First-principles data

PN2F5 (P1) by SevenNet-l3i5+D3(BJ) (machine-learned potential) (remark: doubtful: it relaxed to a cell whose proportions differ from the given one's by over 8%) -> lowest zone-centre optic mode frequency (negative when imaginary) 28.66 cm-1
AuSn2 (Pnnm), (010) biaxial strain, ε = +4.5% by BEEF-vdW (remark: doubtful: it relaxed to a cell whose proportions differ from the given one's by over 8%) -> lowest zone-centre optic mode frequency (negative when imaginary) 30.80 cm-1
Ta3Tl (P4/mmm), at p = 3 GPa by PBEsol -> lowest zone-centre optic mode frequency (negative when imaginary) 111.5 cm-1
MgSiPAs (I2_12_12_1) by PBEsol -> lowest zone-centre optic mode frequency (negative when imaginary) 90.26 cm-1
GdHBr2 (P6_3/mmc) by r2SCAN+D3(BJ) -> lowest zone-centre optic mode frequency (negative when imaginary) 17.00 cm-1
Ge9C (R3m), +0.8% strain applied along the [0001] axis by r2SCAN -> lowest zone-centre optic mode frequency (negative when imaginary) 51.27 cm-1
AgInSSe (I2_12_12_1) by PBEsol -> lowest zone-centre optic mode frequency (negative when imaginary) 20.58 cm-1, lattice thermal conductivity at 300 K, averaged over x, y and z 1.068 W m-1 K-1, directionally averaged lattice thermal conductivity at 300 K without isotope scattering 1.070 W m-1 K-1
Ra2LaMoO6 (Fm-3m), (001) plane strained biaxially by -1.5%, remaining dimensions unchanged by PET-MAD-S 1.6 (machine-learned potential) -> lowest zone-centre optic mode frequency (negative when imaginary) -60.16 cm-1